Calculated properties

[DFT (LDA)] ThOI₂ [R3m], sheet, 1 ML: electron affinity (EA) = 4.47 eV
[DFT-r2SCAN] Sc2FeCo3 [P63/mmc] (remark: doubtful): E_f = -0.30 eV atom⁻¹